First-principles data

α-cristobalite SiO2(101) with 4.9 single silanols per nm², C atom (in a molecule with no bond to the surface; bonded to H and 2 C) of intact adsorbed hexafluoroacetylacetone (enol), coverage 0.61 per nm² by r2SCAN ΔSCF on r2SCAN+rVV10 geometries (remark: not checked against measurements) -> core-level C 1s binding-energy shift (relative to C bonded to H and 2 C in gaseous Hhfac) -0.03 eV, initial-state part of the C 1s shift (relative to C bonded to H and 2 C in gaseous Hhfac) 0.61 eV, final-state (screening) part of the C 1s shift (relative to C bonded to H and 2 C in gaseous Hhfac) -0.64 eV
bare Mo(110), C atom (bonded to 2 H, C and S) of intact adsorbed BuSH, coverage 0.89 per nm² by PBEsol ΔSCF on r2SCAN+rVV10 geometries (remark: not checked against measurements; at best metastable, as a reacted form is lower) -> core-level C 1s binding-energy shift (relative to C bonded to 2 H, C and S in gaseous BuSH, after adding the adsorbate-free surface's work function) -1.50 eV
clean (0001) surface of ruthenium, C atom (in C4H10NSi; bonded to 2 H, N and C; one of 2 alike) of reacted SiH3(NEt2) (split into C4H10NSi (on Ru) and 3 × H (on Ru)), at a coverage of 0.99/nm² by RPBE ΔSCF on r2SCAN+rVV10 geometries (remark: not checked against measurements; other products may be lower) -> core-level C 1s binding-energy shift (relative to C bonded to 2 H, N and C in gaseous SiH3(NEt2), after adding the adsorbate-free surface's work function) -1.10 eV
Ir(111) surface with a 1/4 ML (2×2) oxygen overlayer in fcc hollow sites, C atom (bonded to H, 2 C and Mg; one of 5 alike) of intact adsorbed MgCp2, at a coverage of 0.98/nm² by PBEsol ΔSCF on r2SCAN+rVV10 geometries (remark: not checked against measurements; partly dissociated, with a bond stretched by over 18%) -> core-level C 1s binding-energy shift (relative to C bonded to H, 2 C and Mg in gaseous MgCp2, after adding the adsorbate-free surface's work function) -0.41 eV
β-Si3N4(0001) with 6.0 NH2 and 6.0 NH per nm², C atom (in C6H19HfN4; bonded to 3 H and N; one of 2 alike) of the adsorbed product of the step N-Hf(NEtMe)3* + N2H4 → N-Hf(NEtMe)2(NHNH2)* + HNEtMe (earlier: Hf(NEtMe)4 binds at N-H and loses NEtMe as HNEtMe), coverage 0.67 per nm² by PBEsol ΔSCF on r2SCAN+rVV10 geometries (remark: not checked against measurements; the product may have lower forms) -> core-level C 1s binding-energy shift (relative to C bonded to 3 H and N in gaseous Hf(NEtMe)4) -1.34 eV
hydroxylated monoclinic HfO2(-111), with 2.3 terminal OH and 2.3 bridging OH per nm², C atom (in C6H16HfN2; bonded to 2 H, N and C; C-N 1.49 Å, C-C 1.53 Å) of the adsorbed product of the step O-H* + O-Hf(NEtMe)3* → (O)2Hf(NEtMe)2* + HNEtMe (earlier: Hf(NEtMe)4 binds at O-H and loses NEtMe as HNEtMe), coverage 0.76 per nm² by r2SCAN ΔSCF on r2SCAN+rVV10 geometries (remark: not checked against measurements; the product may have lower forms) -> core-level C 1s binding-energy shift (relative to C bonded to 2 H, N and C in gaseous Hf(NEtMe)4) -0.92 eV, initial-state part of the C 1s shift (relative to C bonded to 2 H, N and C in gaseous Hf(NEtMe)4) 0.24 eV, final-state (screening) part of the C 1s shift (relative to C bonded to 2 H, N and C in gaseous Hf(NEtMe)4) -1.16 eV
amorphous Al₂O₃ surface at a coverage of 7.2 OH per nm², C atom (bonded to 3 H and C) of intact adsorbed Si(nPr)Cl3, at a coverage of 0.90/nm² by r2SCAN ΔSCF on r2SCAN+rVV10 geometries (remark: not checked against measurements; one small patch, and a learned potential made the glass; the surface is metastable, as it has a lower form; at best metastable, as a reacted form is lower; a bond of the surface opens) -> core-level C 1s binding-energy shift (relative to C bonded to 3 H and C in gaseous Si(nPr)Cl3) -1.01 eV, initial-state part of the C 1s shift (relative to C bonded to 3 H and C in gaseous Si(nPr)Cl3) -0.30 eV, final-state (screening) part of the C 1s shift (relative to C bonded to 3 H and C in gaseous Si(nPr)Cl3) -0.71 eV